Simulation summary

Within r²SCAN, the (110) face of platinum antimonide Pt3Sb2 [Ibam, No. 72] (22.3 Å thin film) is found to have a work function of 4.59 eV.
The (010) face of Pt4NiGa intermetallic [Cmmm, No. 65] (11.1 Å thin film) was studied in v2-sregTM, where its work function equals 5.54 eV.
Within TM, the (001) Y4Ge2N surface [I4/mmm, No. 139] (22.6 Å thin film) is found to have a work function of 2.79 eV.
The (010) face of TiAl2 intermetallic [Pmmn, No. 59] (7.5 Å thin film) was studied in SG4, where its work function equals 3.96 eV.
Within r²SCAN, the (10-10) surface of Zr3Co2PtAl3 [P-62m] (6.0 Å film) is found to have a work function of 3.56 eV.
The (110) face of Y5CuIn4 intermetallic [P4/mmm, No. 123] (7.4 Å thin film) was studied in GGA-PBEsol, where its work function equals 3.62 eV.
Within GGA-PBEsol, the (100) face of palladium indium germanide Pd7InGe2 [I4/mmm, No. 139] (6.0 Å thin film) is found to have a work function of 4.81 eV.
The (101) surface of Zr4NiP [P4/mcc] (4.1 Å film) was studied in HSE, where its work function equals 3.51 eV.
A (001) thin film of ZrIr4Sn6 intermetallic (thickness t ≈ 10 Å (ordered-cell indices)) was studied in HSE (remark: doubtful: this k-mesh is coarse for a metal), where its work function equals 4.72 eV.
The (001) face of Mg5In6Ga intermetallic [Immm, No. 71] (13.5 Å thin film) was studied in HSE, where its work function equals 4.00 eV.
Within vdW-DF2, the (110) face of Ti8Zn intermetallic [I4/mmm, No. 139] (12.2 Å thin film) is found to have a work function of 4.35 eV.
Within r2SCAN+SOC, the (110) face of YPtGa4 intermetallic [Cmcm, No. 63] (4.1 Å thin film) is found to have a work function of 4.02 eV.
A (110) thin film of Fe5CoNi4 intermetallic (~8 Å thick ({310} of the parent tetragonal lattice), outermost Fe replaced by Pt) was studied in v2-sregTM, where its work function equals 4.67 eV.
The (11-20) face of Cu3Al4 intermetallic [R3m, No. 160] (5.5 Å thin film) was studied in DFT-LDA (remark: doubtful: the cells may differ in a second way, such as a distortion that only some of them made, so their differences needn't come from the stated change), where its work function equals 4.37 eV.
The (100) face of Np2Rh2In intermetallic [P4/mbm, No. 127] (11.2 Å thin film) was studied in DFT-LDA, where its work function equals 3.56 eV.
Within HSE, a (001) thin film of Nb2W intermetallic (roughly 10 Å in thickness, outermost Nb sites occupied by Si) is found to have a work function of 4.73 eV.
Within WC, the (010) face of TiW2AgAl5 intermetallic [Fmm2, No. 42] (20.2 Å thin film) is found to have a work function of 4.31 eV.
Within HISS, a (100) thin film of ScHf2Zn9 intermetallic (thickness ≈ 8 Å, indices referred to the ordered cell, Hg substituted for the outermost Zn) is found to have a work function of 4.43 eV.
The (10-11) face of Li3In2 intermetallic [R-3m, No. 166] (7.8 Å thin film) was studied in AM05, where its work function equals 2.78 eV.
Within r²SCAN, the (100) face of Pt4Cu3Sn intermetallic [I4/mmm, No. 139] (10.0 Å thin film) is found to have a work function of 4.90 eV.
Within HSE12, the (010) face of zirconium ruthenium silicide Zr3Ru2Si4 [C2/m, No. 12] (4.0 Å thin film) is found to have a work function of 4.45 eV.
Within WC, a (100) thin film of Co2Pd2Ni5 intermetallic (thickness ≈ 10 Å, indices referred to the ordered cell, Pt substituted for the outermost Co) is found to have a work function of 4.82 eV.
A (101) film of Mg5Y (about 13 Å thick ({301} on the underlying tetragonal axes), with Cd for the outermost Mg) was studied in HSE, where its work function equals 3.70 eV.
Within HISS, the (100) surface of TiIr5 [Cmmm] (7.6 Å film) is found to have a work function of 5.15 eV.
The (10-10) face of BaPdAg2Ga4 intermetallic [R-3m, No. 166] (5.1 Å thin film) was studied in r2SCAN+D3(BJ)-ATM, where its work function equals 3.65 eV.
Within r²SCAN, the (100) face of barium ruthenium phosphide BaRuP [P4/nmm, No. 129] (6.0 Å thin film) is found to have a work function of 2.83 eV.
Within r²SCAN, the (110) face of Mg2NbPd3 intermetallic [P4/mmm, No. 123] (8.2 Å thin film) is found to have a work function of 4.18 eV.
The (10-10) face of ScCo2 intermetallic [P63/mmc, No. 194] (8.2 Å thin film) was studied in HSE, where its work function equals 3.50 eV.
The (110) face of cobalt aluminum silicide Co3AlSi5 [C2/c, No. 15] (9.7 Å thin film) was studied in GGA-PBEsol, where its work function equals 4.75 eV.
Within GGA-PBEsol, the (11-20) face of BaPt3 intermetallic [R-3m, No. 166] (4.5 Å thin film) is found to have a work function of 4.62 eV.
Within DFT-LDA, the (0001) face of Zn2Al3 intermetallic [P-3m1, No. 164] (11.5 Å thin film) is found to have a work function of 4.12 eV.
The (110) face of HfPdCu intermetallic [P4/mmm, No. 123] (9.5 Å thin film) was studied in r2SCAN+SOC, where its work function equals 4.34 eV.